Simulation summary

| Compound | Symmetry | Case | Method | Volume [Å³/atom] |
|---|---|---|---|---|
| ZrSn2S5Se | P3m1 | +0.8% biaxial strain in the (0001) plane | SCAN+rVV10 | 23.8 |
| GaSb2O4Br | P4/mmm, tetragonal | - | DFT-HSE06 | 14.8 |